Q: What does DFT-r2SCAN give for CaPdAuSi2 (F222) (remark: doubtful: it includes the strain energy of another functional's geometry)?
A: The energy of mixing from CaPd2Si2 and CaAu2Si2 in the I4/mmm structure is 4.102 meV/atom.